{"compound": "clean (110)-oriented GaAs surface", "system": "reaction PH3(g) → PH2* + H* (dissociative adsorption; PH2 goes to the In atom and H to the As atom) at two bonded surface atoms (bare In and bare As), periodic surface cell, 1.35 nm²", "method": "r2SCAN+rVV10", "d(P–In) at the TS (bond formed) [Å]": 2.57, "d(H–As) at the TS (bond formed) [Å]": 1.73, "TS bond length of the P–H bond that is cleaved [Å]": 1.85, "lower bound on the imaginary mode frequency at the first-order saddle point [1/cm]": 830}